Simulation summary

AgCd2GaO4 (Pmn2_1) / HSE06 / me* 0.22 m0
SrSbAsO6 (P312) / PBEsol / me* 0.42 m0
Ba2LaSbO6 (C2/m) / r2SCAN / me* 0.62 m0
SrH2CdO2Cl2 (P3m1) / rev-vdW-DF2 / me* 0.43 m0
BeZn2CdSe4 (P-42m) / r2SCAN+D4 / me* 0.16 m0
BaPdBi2O6 (R3) / PBEsol / me* 1.59 m0
LiCa2AlO4 (I-42m) / AM05 / me* 0.46 m0
CaIn2SnO6 (R3) / MS-PBEl / me* 0.25 m0
Ga3AlSbAs3 (Amm2) / PBEsol (remark: doubtful: the gap is so narrow that the bands may be inverted) / me* 0.04 m0
Mg6BeSe3Te4 (R3m) / r2SCAN-L / me* 0.22 m0
Hf2ZrS4Se2 (P3m1) / TASK / me* 0.65 m0
Pb3Hf2O7 (I4/mmm) / PBEsol / me* 0.39 m0
La2SeO5 (Aem2) / r2SCAN+D3(BJ) (remark: doubtful) / me* 2.90 m0
Ga4BP5 (I-4m2) / PBEsol / me* 0.32 m0
Ag2BaGeCl6 (R3) / WC / me* 1.12 m0
NaMg2AlS4 (I-42m) / LMBJ / me* 0.36 m0
Mg2ZnCdTe4 (Pm) / PBEsol / me* 0.13 m0
BaGeF6 (barium hexafluorogermanate) (Fm-3m) / SCAN+rVV10 / me* 0.63 m0
NaLiSn2Br6 (R3) / PBEsol / me* 0.81 m0
BaSr5S2Se4 (C2/m) / PBEsol (remark: doubtful) / me* 0.39 m0
K2CdPbO4 (P2/m) / EV93 / me* 0.40 m0
TiSi4C5 (Imm2) / r2SCAN / me* 0.39 m0
Mg2V2O7 (C2/m) / r2SCAN (remark: doubtful) / me* 2.30 m0
PbZnSe2 (P6_3mc) / PBEsol / me* 0.86 m0
Na4GaBr5 (I4/m) / rev-vdW-DF2 / me* 0.46 m0
Ba4SbAs3O14 (C2/m) / r2SCAN+D3(BJ) / me* 0.34 m0
K2MgGeS4 (I-42m) / TM / me* 0.67 m0
YScO4 (Cm) / PBEsol (remark: doubtful: two programs disagree under PBEsol) / me* 1.69 m0
Mg2CdSnS4 (R3m) / r2SCAN / me* 0.33 m0
InAl4N5 (R-3m) / mTASK / me* 0.45 m0
LaAlSeS (Pm) / AM05 (remark: doubtful) / me* 0.70 m0
Li3Lu2ScPt3Si3 (Imm2) / HSE06 (remark: doubtful) / me* 0.45 m0